DFT results

| Compound | System | Theory | Remark | Result |
|---|---|---|---|---|
| bcc Mo Σ5 (310)[001] symmetrical tilt grain boundary with O impurity | one solute atom per 0.78 nm² | PBEsol | only its sign in r2SCAN was checked against measurements | Rice-Wang change in the work of separation per solute atom (negative if embrittling) (solute at its most stable site on either fracture surface) -2.08 eV |
| N_i at the Σ5 (310)[001] STGB of CsCl-type NiAl | one solute atom per 0.78 nm² | r2SCAN | not checked against measurements; the host has moments that may be an artifact | Rice-Wang change in the work of separation per solute atom (negative if embrittling) (solute left where the cleavage finds it) -0.35 eV; change in the work of separation per area (solute left where the cleavage finds it) -0.07 J/m²; free-surface segregation energy from an interstitial site in bulk NiAl (negative if bound) (solute left where the cleavage finds it) -1.72 eV |
| B substituting for Si at the (101) twin boundary in C54 TiSi2 | one solute atom per 0.80 nm², with a the shortest axis and c the longest | PBEsol | not checked against measurements | Rice-Wang change in the work of separation per solute atom (negative if embrittling) (solute left where the cleavage finds it) -0.17 eV |
| B substituting for Si at the (112)[11̄0] Σ3 symmetric tilt grain boundary in fluorite-type CoSi₂ | one solute atom per 1.04 nm² | PBEsol | not checked against measurements; the fracture surfaces are metastable | Rice-Wang change in the work of separation per solute atom (negative if embrittling) (solute at its most stable site on either fracture surface) -0.34 eV |
| sulfur substituted for titanium at the coherent interface between C54-phase TiSi₂(001) and oxygen-terminated alpha-quartz SiO₂(0001) | one solute atom per 0.59 nm², matched at 1:1 surface cells, rotated by 0.1°, SiO2 strained by -2.9% and -3.4%, with a the shortest axis and c the longest | r2SCAN | this method missed its lab check; an idealized interface, with no sites tried inside the SiO2; a lower, rearranged form isn't counted; the fracture surfaces are metastable; the host has moments that may be an artifact; the conductor would break within itself first; the bare oxygen-rich face may have a lower form | Rice-Wang change in the work of separation per solute atom (negative if embrittling) (solute on the TiSi2 fracture surface) -3.62 eV; change in the work of separation per area (solute on the TiSi2 fracture surface) -0.98 J/m² |
| Cl substituting for Si at the coincidence interface of tetragonal MoSi2(110) with Si-terminated 3C-SiC(111) | one solute atom per 0.71 nm², matched at 4:9 surface cells, rotated by 0.1°, SiC strained by -2% and -2.3% | r2SCAN | this method missed its lab check; an idealized interface, with no sites tried inside the SiC | Rice-Wang change in the work of separation per solute atom (negative if embrittling) (solute on the MoSi2 fracture surface) -1.71 eV; change in the work of separation per area (solute on the MoSi2 fracture surface) -0.39 J/m² |
| substitutional Ru on Al sites at the (112)[11̄0] symmetric tilt grain boundary of θ-phase CuAl₂ | one solute atom per 0.83 nm² | RPBE | not checked against measurements; a lower, rearranged form isn't counted; the fracture surfaces are metastable | Rice-Wang change in the work of separation per solute atom (negative if embrittling) (solute at its most stable site on either fracture surface) 0.08 eV |
| Sc segregated at the Σ7 (213̄0)[0001] symmetric tilt grain boundary in hcp Ru | one solute atom per 0.61 nm² | PBEsol | only its sign in r2SCAN was checked against measurements; the host has moments that may be an artifact | Rice-Wang change in the work of separation per solute atom (negative if embrittling) (solute at its most stable site on either fracture surface) -0.41 eV |